{"formula": "Pd8SnPb3Ge4", "sg": "Cm", "xc": "LDA", "mean interatomic distance between tin and its 8 nearest neighbouring atoms [Å]": 2.849, "mean interatomic distance between lead and its 8 nearest neighbouring atoms [Å]": 2.907}